{"compound": "a Ge dangling bond (backed by three Ge) near the interface of GeO2 on Ge(001)", "system": "0.9 Å into the Ge from interface 1, total charge 0, reaction: among the atoms of Ge• + NH3, a step that breaks Ge-Ge and N-H and forms Ge-H and Ge-N", "method": "LC-ωPBE", "remark": "one path at one site in one model; a more direct path may be much lower; an end point may not be fully relaxed; may include a change elsewhere in the stack; more than one step, with one saddle converged; not checked against measurements", "transition-state energy relative to the isolated neutral dangling bond and gas-phase NH₃ [eV]": 2.01}